Formula & Symmetry & Theory & Remark & Result \\
\hline
monoclinic Cs$_3$KLi$_2$Sb$_2$ & Pm, No. 6 & HSE & - & volumetric mass density 3.436 g/cm³; mean nearest-neighbour (NN) spacing 3.258 Å; a-axis length 6.954 Å; lattice constant b 6.617 Å; cell length c 7.555 Å; conventional-cell β 104.8 ° \\
Ba3NiRu2Ir3Sb6 & F222 & r²SCAN & - & volumetric mass density 8.808 g/cm³; mean nearest-neighbour (NN) spacing 2.776 Å; a-axis length 6.154 Å; lattice constant b 13.31 Å; cell length c 18.23 Å; mean nearest-neighbour (NN) distance of antimony for a coordination number of 4 2.584 Å \\
orthorhombic Au$_2$Co$_2$CuHf$_3$ & Ama2, No. 40 & r²SCAN & - & volumetric mass density 14.16 g/cm³; mean nearest-neighbour (NN) spacing 2.619 Å; a-axis length 6.345 Å; lattice constant b 11.90 Å; cell length c 6.896 Å; mean nearest-neighbour (NN) distance of gold for a coordination number of 12 2.920 Å \\
Sc5SiSeS3 & Cm & r²SCAN & - & volumetric mass density 3.772 g/cm³; mean nearest-neighbour (NN) spacing 2.608 Å; a-axis length 11.90 Å; lattice constant b 5.317 Å; cell length c 8.411 Å; conventional-cell β 134.9 ° \\
orthorhombic Cu$_2$Ga$_3$In$_3$P$_4$S$_4$ & I222, No. 23 & r²SCAN & - & volumetric mass density 4.541 g/cm³; mean nearest-neighbour (NN) spacing 2.370 Å; a-axis length 5.575 Å; lattice constant b 5.603 Å; cell length c 21.84 Å; mean nearest-neighbour (NN) distance of indium for a coordination number of 4 2.520 Å \\
orthorhombic C$_5$Mo$_2$Si$_3$ & Imm2, No. 44 & r²SCAN & - & volumetric mass density 4.860 g/cm³; mean nearest-neighbour (NN) spacing 1.920 Å; a-axis length 3.177 Å; lattice constant b 15.29 Å; cell length c 4.730 Å; mean nearest-neighbour (NN) distance of molybdenum for a coordination number of 4 2.062 Å \\
triclinic GeO$_{24}$Si$_5$Zn$_{12}$ & P1, No. 1 & r²SCAN & - & volumetric mass density 4.353 g/cm³; mean nearest-neighbour (NN) spacing 1.735 Å; a-axis length 8.656 Å; lattice constant b 8.656 Å; cell length c 8.656 Å; mean nearest-neighbour (NN) distance of silicon for a coordination number of 4 1.635 Å \\
monoclinic Cl$_2$F$_2$HNa$_5$ & C2/m, No. 12 & r²SCAN & - & volumetric mass density 2.284 g/cm³; mean nearest-neighbour (NN) spacing 2.417 Å; a-axis length 11.88 Å; lattice constant b 3.559 Å; cell length c 8.823 Å; conventional-cell β 118.8 ° \\
orthorhombic Fr$_2$MgSSe & Ima2, No. 46 & HSE & - & volumetric mass density 5.178 g/cm³; mean nearest-neighbour (NN) spacing 2.984 Å; a-axis length 6.720 Å; lattice constant b 7.682 Å; cell length c 14.45 Å; mean nearest-neighbour (NN) distance of sulfur for a coordination number of 2 2.476 Å \\
Li4BaSrO4 & C2/m & GGA-PBEsol & doubtful & volumetric mass density 4.131 g/cm³; a-axis length 13.00 Å; lattice constant b 3.538 Å; cell length c 6.274 Å; mean nearest-neighbour (NN) distance of barium for a coordination number of 6 2.630 Å \\
Mg2WTeO8 & P2 & HSE & - & volumetric mass density 6.166 g/cm³; mean nearest-neighbour (NN) spacing 1.887 Å; mean nearest-neighbour (NN) distance of tungsten for a coordination number of 6 1.943 Å; mean nearest-neighbour (NN) distance of tellurium for a coordination number of 6 1.927 Å \\
orthorhombic Ag$_4$Ba$_2$Ge$_3$Sn & Amm2, No. 38 & r²SCAN & - & volumetric mass density 7.218 g/cm³; mean nearest-neighbour (NN) spacing 2.824 Å; a-axis length 6.636 Å; lattice constant b 6.644 Å; cell length c 10.88 Å; mean nearest-neighbour (NN) distance of tin for a coordination number of 5 2.834 Å \\
Zr3PAs & Cmcm & r²SCAN & - & volumetric mass density 6.225 g/cm³; mean nearest-neighbour (NN) spacing 2.601 Å; a-axis length 3.626 Å; lattice constant b 12.27 Å; cell length c 9.103 Å; mean nearest-neighbour (NN) distance of zirconium for a coordination number of 4 2.672 Å \\
monoclinic C$_4$Li$_3$N$_4$Na & Pm, No. 6 & GGA-PBEsol & - & volumetric mass density 1.055 g/cm³; mean nearest-neighbour (NN) spacing 1.499 Å; a-axis length 6.990 Å; lattice constant b 3.752 Å; cell length c 8.898 Å; conventional-cell β 94.20 ° \\
tetragonal Al$_2$SnTe & I$\bar{4}$2d, No. 122 & r²SCAN & - & volumetric mass density 4.116 g/cm³; mean nearest-neighbour (NN) spacing 2.671 Å; a-axis length 6.219 Å; cell length c 12.53 Å; mean nearest-neighbour (NN) distance of tin for a coordination number of 4 2.641 Å \\
Mg4Zn3HgF8 & R-3m & r²SCAN & - & volumetric mass density 4.127 g/cm³; mean nearest-neighbour (NN) spacing 2.225 Å; a-axis length 5.965 Å; cell length c 25.30 Å; mean nearest-neighbour (NN) distance of mercury for a coordination number of 12 3.332 Å; mean nearest-neighbour (NN) distance of zinc for a coordination number of 12 3.332 Å \\
monoclinic Al$_3$GaMg$_2$Te$_8$ & C2, No. 5 & HSE & - & volumetric mass density 4.422 g/cm³; mean nearest-neighbour (NN) spacing 2.655 Å; a-axis length 8.806 Å; lattice constant b 11.82 Å; cell length c 8.807 Å; conventional-cell β 90.01 ° \\
Ca3MgF8 & Pm-3m & HSE & - & volumetric mass density 3.218 g/cm³; mean nearest-neighbour (NN) spacing 2.260 Å; a-axis length 5.349 Å; mean nearest-neighbour (NN) distance of calcium for a coordination number of 8 2.346 Å; mean nearest-neighbour (NN) distance of magnesium for a coordination number of 8 2.231 Å \\
triclinic Ga$_{11}$Ge$_6$O$_{30}$Sc & P1, No. 1 & r²SCAN & - & volumetric mass density 5.359 g/cm³; mean nearest-neighbour (NN) spacing 1.817 Å; a-axis length 7.249 Å; lattice constant b 7.276 Å; cell length c 10.17 Å; mean nearest-neighbour (NN) distance of scandium for a coordination number of 6 2.085 Å \\
triclinic Al$_4$GaInP$_6$ & P1, No. 1 & HSE & - & volumetric mass density 3.121 g/cm³; mean nearest-neighbour (NN) spacing 2.375 Å; a-axis length 6.779 Å; lattice constant b 6.778 Å; cell length c 6.782 Å; mean nearest-neighbour (NN) distance of indium for a coordination number of 4 2.523 Å \\
Nb8Co12GaSiGe2 & P3m1 & r²SCAN & - & volumetric mass density 9.123 g/cm³; mean nearest-neighbour (NN) spacing 2.474 Å; a-axis length 4.848 Å; cell length c 15.15 Å; mean nearest-neighbour (NN) distance of silicon for a coordination number of 6 2.331 Å; mean nearest-neighbour (NN) distance of gallium for a coordination number of 6 2.402 Å \\
monoclinic BiS$_2$SbSc$_4$ & C2/c, No. 15 & r²SCAN & - & volumetric mass density 5.362 g/cm³; mean nearest-neighbour (NN) spacing 2.722 Å; a-axis length 7.842 Å; lattice constant b 13.86 Å; cell length c 7.634 Å; conventional-cell β 120.9 ° \\
Al5InGa2Sb4As4 & P1 & HSE & - & volumetric mass density 4.471 g/cm³; mean nearest-neighbour (NN) spacing 2.533 Å; a-axis length 8.470 Å; lattice constant b 8.470 Å; cell length c 8.556 Å; mean nearest-neighbour (NN) distance of gallium for a coordination number of 4 2.588 Å \\
orthorhombic AsMg$_4$NSb & Cmcm, No. 63 & r²SCAN & - & volumetric mass density 4.047 g/cm³; mean nearest-neighbour (NN) spacing 2.323 Å; a-axis length 5.971 Å; lattice constant b 14.16 Å; cell length c 5.977 Å; mean nearest-neighbour (NN) distance of antimony for a coordination number of 9 2.992 Å \\